gas-phase addition of NH$_{3}$ to MoO$_{2}$Cl$_{2}$ to form Mo(NH$_{2}$O)(OH)Cl$_{2}$ by PW6B95-D3(BJ)//ωB97X-D3(BJ) (remark: not checked against measurements; spin-contaminated; part of the path wasn't followed, so the barrier may be higher) -> TS enthalpy at 298 K relative to separated reactants (singlet pathway, step 1 of 2) 241.4 kJ/mol
gas-phase silylation reaction MoO$_{2}$I$_{2}$ + Si$_{2}$H$_{6}$ → MoO$_{2}$(SiH$_{3}$)I + SiH$_{3}$I by PW6B95-D3(BJ)//ωB97X-D3(BJ) (remark: not checked against measurements; DFT didn't confirm the whole path; part of the path wasn't followed, so the barrier may be higher) -> enthalpy change from the separated reactants to the singlet activated complex at 298 K 108.2 kJ/mol
oxidative addition reaction MoCl$_{4}$ + N$_{2}$H$_{4}$ → Mo(NH$_{2}$)$_{2}$Cl$_{4}$ in the gas phase by PW6B95-D3(BJ)//ωB97X-D3(BJ) (remark: the same calculation in ωB97M-V missed its lab check on activation energies) -> H(TS) − H(separated reactants) at 298 K for triplet step 2 of 2 44.5 kJ/mol
gas-phase ligand exchange MoH2Cp2 + AlH3 → MoH3Cp + AlH2Cp by PBE0-D3(BJ)//ωB97X-D3(BJ) (remark: not checked against measurements) -> TS enthalpy at 298 K relative to separated reactants (singlet pathway, step 2 of 2) 2.3 kJ/mol
homogeneous gas-phase protolytic reaction between WCl$_{5}$ and N$_{2}$H$_{4}$ producing W(NH$_{2}$NH)Cl$_{4}$ and HCl by ωB97M-V//ωB97X-D3(BJ) (remark: this method missed its lab check on activation energies; a lower saddle may exist; a far lower saddle may exist; strong spin-orbit coupling is left out) -> transition-state enthalpy at 298 K (relative to the separated reactants, doublet path, step 1 of 2) -38.5 kJ/mol
gas-phase ligand exchange Cu(Me-amd) + Al(CH3)3 → Cu(CH3) + Al(Me-amd)(CH3)2, Me-amd: N,N'-dimethylacetamidinate by ωB97M-V//ωB97X-D3(BJ) (remark: not checked against measurements) -> TS enthalpy at 298 K relative to separated reactants (singlet pathway, step 2 of 2) -202.0 kJ/mol
the gas-phase ligand exchange IrCp(CO)2 + AlCl3 → IrCl(CO)2 + AlCpCl2 by r²SCAN-D4//ωB97X-D3(BJ) (remark: not checked against measurements; one step's saddle wasn't found in DFT) -> TS enthalpy at 298 K relative to separated reactants (singlet pathway, step 2 of 2) 17.6 kJ/mol
ligand redistribution MoOF$_{4}$(g) + AlH(CH$_{3}$)$_{2}$(g) → MoH(O)F$_{3}$(g) + Al(CH$_{3}$)$_{2}$F(g) by CCSD(T)//ωB97X-D3(BJ) (ωB97X-V for some structures) (remark: not checked against measurements; its basis overbinds saddles with such heavy atoms, so the barrier is probably too low) -> TS enthalpy at 298 K relative to separated reactants (singlet pathway, step 2 of 2) -105.0 kJ/mol
the gas-phase reaction Ru(cyclo[CHCHCHCHN])(EtCp) + Si(NH2)4 → Ru(EtCp)(NH2) + Si(NH2)3(cyclo[NCHCHCHCH]), second reactant: a molecular model of an amino group; surface modeled: silicon nitride by ωB97M-V//ωB97X-D3(BJ) (remark: not checked against measurements) -> TS enthalpy at 298 K relative to separated reactants (singlet pathway, step 2 of 2) 89.8 kJ/mol
ligand redistribution TiCl$_{4}$(g) + SiH$_{2}$Cl$_{2}$(g) → TiHCl$_{3}$(g) + SiHCl$_{3}$(g) by CCSD(T)//ωB97X-D3(BJ) (remark: not checked against measurements; part of the path wasn't followed, so the barrier may be higher; its basis overbinds saddles with such heavy atoms, so the barrier is probably too low) -> enthalpy change from the separated reactants to the singlet activated complex at 298 K 112.6 kJ/mol
gas-phase reaction Si(CH3)3(N(CH3)2) + Si(NH2)4 → Si(CH3)3(NH2) + Si(NH2)3(N(CH3)2), second reactant: a molecular model of an amino group; surface modeled: silicon nitride by PBE0-D3(BJ)//ωB97X-D3(BJ) (remark: not checked against measurements) -> TS enthalpy at 298 K relative to separated reactants (singlet pathway, step 2 of 2) 101.8 kJ/mol
gas-phase protolysis Ni(acac)2 + N2H4 → Ni(NH2NH)(acac) + Hacac, Hacac: acetylacetone (enol), acac: acetylacetonate by r²SCAN-D4//ωB97X-D3(BJ) (ωB97X-V for some structures) (remark: the same calculation in ωB97M-V missed its lab check on activation energies; a ground state's spin is unsure; spin-contaminated) -> TS enthalpy at 298 K relative to separated reactants (singlet pathway, step 2 of 2) 9.2 kJ/mol
Pt(CH2CHCH2)2 + AlCl3 → Pt(CH2CHCH2)Cl + Al(CH2CHCH2)Cl2 (gas-phase ligand exchange) by ωB97M-V//ωB97X-D3(BJ) (remark: not checked against measurements) -> TS enthalpy at 298 K relative to separated reactants (singlet pathway, step 1 of 2) -38.7 kJ/mol
gas-phase ligand exchange Ir(acac)(cod) + BH3 → IrH(cod) + BH2OC(CH3)(CHC(CH3)(O)), acac: acetylacetonate, cod: 1,5-cyclooctadiene by r²SCAN-D4//ωB97X-D3(BJ) (remark: not checked against measurements) -> TS enthalpy at 298 K relative to separated reactants (singlet pathway, step 2 of 2) -63.1 kJ/mol
gas-phase protolysis Mo(CH2CHCH2)Cp(CO)2 + HI → MoCpI(CO)2 + CH3CHCH2 by ωB97M-V//ωB97X-D3(BJ) (remark: this method missed its lab check on activation energies; DFT didn't confirm the whole path; part of the path wasn't followed, so the barrier may be higher) -> enthalpy change from the separated reactants to the singlet activated complex at 298 K 55.6 kJ/mol
oxidative addition reaction Ni(CO)$_{3}$ + HI → NiHI(CO)$_{3}$ in the gas phase by CCSD(T)//ωB97X-D3(BJ) (remark: the same calculation in ωB97M-V missed its lab check on activation energies; one step's saddle wasn't found in DFT; its basis overbinds saddles with such heavy atoms, so the barrier is probably too low) -> TS enthalpy at 298 K relative to separated reactants (singlet pathway, step 2 of 2) -5.9 kJ/mol